rhombohedral Hf2Rh3In2 (space group R-3m) by DFT-r2SCAN → volume per atom 18.6 Å3/atom
trigonal Y3Se2S (space group P-3m1) by DFT-r2SCAN → volume per atom 22.9 Å3/atom
K3NpPu3Se8 (space group R-3m) by r2SCAN+rVV10 → volume per atom 31.8 Å3/atom
monoclinic SrGe3Se4 (space group Pm) by r2SCAN+rVV10 → volume per atom 24.6 Å3/atom
cubic WSi (space group P2_13) by DFT-r2SCAN → volume per atom 14.3 Å3/atom
SnICl (space group Pnma) by r2SCAN+rVV10 → volume per atom 31.6 Å3/atom
monoclinic C12H11N3O5 (space group P2_1) by r2SCAN+rVV10 → volume per atom 9.3 Å3/atom
CaIr2Ga2 (space group I4/mmm) by DFT-r2SCAN → volume per atom 18.4 Å3/atom
monoclinic Mg2Ag3Ga4 (space group C2/m) by DFT-r2SCAN → volume per atom 17.4 Å3/atom
Sc2InC (space group R-3m) by DFT-r2SCAN → volume per atom 18.5 Å3/atom
cubic Sc12Fe6Bi (space group Im-3) by DFT-r2SCAN → volume per atom 20.0 Å3/atom
trigonal ordered ZrPd2Ga0.5Al0.5 (space group P-3m1) by DFT-r2SCAN → volume per atom 17.1 Å3/atom